Computed values

With r²SCAN+D3(BJ), we obtain for a sheet of SbSeCl (space group R-3m) (2 layers) an electron effective mass of 0.19 m0.
Calculations on NaLi2Nb3Rh3In3 (space group #44) with r²SCAN (remark: doubtful) yield an electron effective mass of 0.27 m0.
With r²SCAN+D3(BJ), we obtain for VSeSN3Cl2 (space group #2) an electron effective mass of 3.46 m0.
With HSE, we obtain for Ba2GaSnAs (space group #11) (remark: doubtful: the gap is so narrow that the bands may be inverted) an electron effective mass of 0.38 m0.
Calculations on Be2ZnCdSTe3 (space group #5) with r²SCAN yield an electron effective mass of 0.27 m0.
With HSE, we obtain for NaAuBr2 (space group #166) an electron effective mass of 0.44 m0.
Calculations on a free-standing 2D crystal of ZrTiS4 (space group #10) (1L nanosheet) with HSE06+D3 yield an electron effective mass of 0.45 m0.
Calculations on Sr5NbV3O15 (space group #156) with r²SCAN (remark: doubtful) yield an electron effective mass of 1.78 m0.
Calculations on Cs2PbZn2S4 (space group C2/m) with PBEsol+D3(BJ) yield an electron effective mass of 0.48 m0.
Calculations on a free-standing 2D crystal of SnO (space group #29) (1L nanosheet) with HSE yield an electron effective mass of 0.67 m0.
With r²SCAN, we obtain for K2NiF4-type Ba2SnO4 an electron effective mass of 0.39 m0.
Calculations on a free-standing 2D crystal of YSiTe3 (space group #162) (3 layers thick) with rVV10 yield an electron effective mass of 0.33 m0.
With HSE06+D3(BJ), we obtain for InSnTe (space group #166) (remark: doubtful: the gap is so narrow that the bands may be inverted) an electron effective mass of 0.04 m0.
Calculations on Mo2SSe2Te (space group Cm) with LDA (remark: doubtful) yield an electron effective mass of 0.59 m0.
Calculations on Mg2Cd2S3Se (space group #38) with rSCAN yield an electron effective mass of 0.21 m0.
With rVV10, we obtain for a free-standing 2D crystal of SnWMoS6 (space group #8) (2 layers thick) an electron effective mass of 0.79 m0.